First-principles data

## alpha-YC2, (101) surface orientation, [010] transport direction, no grain boundaries, purely diffuse surface scattering
r²SCAN + a Boltzmann size-effect model results
remark: not checked against measurements; its bulk resistivity comes from a calculation that missed its lab check
thin-film resistivity at 295 K (5 nm thick): 33.5 μΩ cm
thin-film resistivity at 295 K (10 nm thick): 25.3 μΩ cm
thin-film resistivity at 295 K (20 nm thick): 21.1 μΩ cm

## NaTl-type LiZn in Fd-3m, (110) top surface, current along [1-10], single crystal with fully diffuse surfaces
r²SCAN + a Boltzmann size-effect model results
remark: not checked against measurements; its bulk resistivity comes from a calculation that missed its lab check
thin-film resistivity at 295 K (5 nm thick): 13.6 μΩ cm
thin-film resistivity at 295 K (10 nm thick): 10.7 μΩ cm
thin-film resistivity at 295 K (20 nm thick): 8.97 μΩ cm

## Ag2 Al1 Sc1 in Fm-3m, (111) single crystal, in-plane transport perpendicular to [10-1], fully diffuse surface scattering (p = 0)
r²SCAN + a Boltzmann size-effect model results
remark: not checked against measurements; its bulk resistivity comes from a calculation that missed its lab check
thin-film resistivity at 295 K (5 nm thick): 36.0 μΩ cm
thin-film resistivity at 295 K (10 nm thick): 26.4 μΩ cm
thin-film resistivity at 295 K (20 nm thick): 21.5 μΩ cm

## L21 Cu2ScAl, (110) surface orientation, [1-10] transport direction, no grain boundaries, purely diffuse surface scattering
r²SCAN + a Boltzmann size-effect model results
remark: not checked against measurements; its bulk resistivity comes from a calculation that missed its lab check
thin-film resistivity at 295 K (5 nm thick): 29.1 μΩ cm
thin-film resistivity at 295 K (10 nm thick): 21.7 μΩ cm
thin-film resistivity at 295 K (20 nm thick): 17.5 μΩ cm

## In2 Ir1 Li1 in Fm-3m, (110) surface orientation, [1-10] transport direction, no grain boundaries, purely diffuse surface scattering
r²SCAN + a Boltzmann size-effect model results
remark: not checked against measurements; its bulk resistivity comes from a calculation that missed its lab check
thin-film resistivity at 295 K (5 nm thick): 15.9 μΩ cm
thin-film resistivity at 295 K (10 nm thick): 12.6 μΩ cm
thin-film resistivity at 295 K (20 nm thick): 10.7 μΩ cm

## Ca1 Ni2 Si2 in I4/mmm, (101) single crystal, in-plane transport perpendicular to [010], fully diffuse surface scattering (p = 0)
r²SCAN + a Boltzmann size-effect model results
remark: not checked against measurements; its bulk resistivity comes from a calculation that missed its lab check
thin-film resistivity at 295 K (5 nm thick): 22.5 μΩ cm
thin-film resistivity at 295 K (10 nm thick): 17.3 μΩ cm
thin-film resistivity at 295 K (20 nm thick): 14.6 μΩ cm

## Co2 Si2 Zr1 in I4/mmm, (101) surface orientation, [010] transport direction, no grain boundaries, purely diffuse surface scattering
r²SCAN + a Boltzmann size-effect model results
remark: not checked against measurements; its bulk resistivity comes from a calculation that missed its lab check
thin-film resistivity at 295 K (5 nm thick): 33.7 μΩ cm
thin-film resistivity at 295 K (10 nm thick): 25.6 μΩ cm
thin-film resistivity at 295 K (20 nm thick): 21.2 μΩ cm

## Ag2 Si2 Sr1 in I4/mmm, (101) single crystal, in-plane transport perpendicular to [010], fully diffuse surface scattering (p = 0)
r²SCAN + a Boltzmann size-effect model results
remark: not checked against measurements; its bulk resistivity comes from a calculation that missed its lab check
thin-film resistivity at 295 K (5 nm thick): 18.8 μΩ cm
thin-film resistivity at 295 K (10 nm thick): 13.8 μΩ cm
thin-film resistivity at 295 K (20 nm thick): 11.0 μΩ cm

## D023 Al3Zr in I4/mmm, (001) top surface, current along [100], single crystal with fully diffuse surfaces, D023 structure
r²SCAN + a Boltzmann size-effect model results
remark: not checked against measurements; its bulk resistivity comes from a calculation that missed its lab check
thin-film resistivity at 295 K (5 nm thick): 17.8 μΩ cm
thin-film resistivity at 295 K (10 nm thick): 13.8 μΩ cm
thin-film resistivity at 295 K (20 nm thick): 11.3 μΩ cm

## CaNiN in P42/mmc, (101) top surface, current along [010], single crystal with fully diffuse surfaces
r²SCAN + a Boltzmann size-effect model results
remark: not checked against measurements; its bulk resistivity comes from a calculation that missed its lab check
thin-film resistivity at 295 K (5 nm thick): 5.59 μΩ cm
thin-film resistivity at 295 K (10 nm thick): 4.16 μΩ cm
thin-film resistivity at 295 K (20 nm thick): 3.42 μΩ cm

## CaCu5-type YCu5, (11-20) surface orientation, [0001] transport direction, no grain boundaries, purely diffuse surface scattering
r²SCAN + a Boltzmann size-effect model results
remark: not checked against measurements; its bulk resistivity comes from a calculation that missed its lab check
thin-film resistivity at 295 K (5 nm thick): 9.52 μΩ cm
thin-film resistivity at 295 K (10 nm thick): 7.46 μΩ cm
thin-film resistivity at 295 K (20 nm thick): 6.38 μΩ cm

## B2 Ir3 Lu1 in P6/mmm, (11-20) surface orientation, [0001] transport direction, no grain boundaries, purely diffuse surface scattering
RPBE + a Boltzmann size-effect model results
remark: not checked against measurements; its bulk resistivity comes from a calculation that missed its lab check; the phonons aren't converged; the lattice has imaginary phonons at 295 K in one or more functionals
thin-film resistivity at 295 K (5 nm thick): 32.5 μΩ cm
thin-film resistivity at 295 K (10 nm thick): 30.5 μΩ cm
thin-film resistivity at 295 K (20 nm thick): 29.5 μΩ cm

## B19 MoIr, (100) single crystal, in-plane transport perpendicular to [010], fully diffuse surface scattering (p = 0)
r²SCAN + a Boltzmann size-effect model results
remark: not checked against measurements; its bulk resistivity comes from a calculation that missed its lab check; the phonons aren't converged
thin-film resistivity at 295 K (5 nm thick): 19.5 μΩ cm
thin-film resistivity at 295 K (10 nm thick): 15.4 μΩ cm
thin-film resistivity at 295 K (20 nm thick): 13.3 μΩ cm

## L12 TaRh3 in Pm-3m, averaged over orientations, single crystal with fully diffuse surfaces
r²SCAN+SOC + a Boltzmann size-effect model results
remark: not checked against measurements; its bulk resistivity comes from a calculation that missed its lab check
thin-film resistivity at 295 K (5 nm thick): 18.3 μΩ cm
thin-film resistivity at 295 K (10 nm thick): 13.7 μΩ cm
thin-film resistivity at 295 K (20 nm thick): 11.2 μΩ cm
thin-film resistivity at 295 K (50 nm thick): 9.56 μΩ cm

## YRu2Si2 in I4/mmm, (110) top surface, current along [1-11], single crystal with fully diffuse surfaces
r²SCAN + a Boltzmann size-effect model results
remark: not checked against measurements; its bulk resistivity comes from a calculation that missed its lab check
thin-film resistivity at 295 K (5 nm thick): 22.2 μΩ cm
thin-film resistivity at 295 K (10 nm thick): 17.6 μΩ cm
thin-film resistivity at 295 K (20 nm thick): 15.2 μΩ cm

## ZrSi2 in Cmcm, (111) top surface, current along [10-1], single crystal with fully diffuse surfaces
r²SCAN + a Boltzmann size-effect model results
remark: not checked against measurements; its bulk resistivity comes from a calculation that missed its lab check
thin-film resistivity at 295 K (5 nm thick): 29.6 μΩ cm
thin-film resistivity at 295 K (10 nm thick): 21.7 μΩ cm
thin-film resistivity at 295 K (20 nm thick): 17.4 μΩ cm